HSE06 run on PmBO3 (space group Pnma) (remark: 4f levels left out) finished: calculated minimum direct band gap = 6.44 eV
HSE06 run on Tl3BiO3 (space group P-1) finished: calculated band-gap energy = 1.78 eV
r²SCAN+rVV10 run on Ba2HfSnS6 (space group P2_1/c) finished: V/N = 24.3 Å³ per atom
HSE06 run on Cs2Cu2SnO4 (space group C2/c) finished: calculated minimum direct band gap = 3.13 eV, calculated fundamental gap including spin–orbit effects = 3.12 eV
r²SCAN+U run on scheelite-type YVO4(001) surface finished: E_surf = 0.85 J m⁻²
HSE06 run on Ca18HfOsMo4O36 (space group P-3) finished: calculated band-gap energy = 0.98 eV
HSE06 run on K40Cu7GaO16Se8 (space group Imm2) finished: calculated band-gap energy = 1.94 eV
r2SCAN run on Ta5B6(131) surface (space group Cmmm) finished: E_surf = 2.95 J m⁻²
r²SCAN+rVV10 run on Ba2CuSi3 (space group P6/mmm) finished: enthalpy of formation = -0.51 eV per atom
r2SCAN run on CuZn2AlSe4 (space group I-42m) finished: V/N = 22.2 Å³ per atom
HSE06 run on AgBiOTe (space group P4/nmm) finished: enthalpy of formation = -0.56 eV per atom
r²SCAN+U run on orthorhombic LaFeO3 (space group Pnma), (100) surface finished: E_surf = 1.21 J m⁻²
r2SCAN run on RbY12Ge10Te2 (space group Cmmm) finished: V/N = 24.8 Å³ per atom
r²SCAN+rVV10 run on KBa8Cu8P8 (space group R3m) finished: density ρ = 5.11 g/cm³, decomposition energy (negative if stable) = 37 meV/atom, atomisation energy per atom = 4.03 eV per atom, density of states at the Fermi level = 0.18 per eV per atom
r2SCAN run on TiMoN2 (space group Pnma) finished: modulus of elasticity in shear = 216 GPa, Young's modulus E = 532 GPa
HSE06 run on TlNb3O6 (space group R-3) finished: calculated minimum direct band gap = 0.89 eV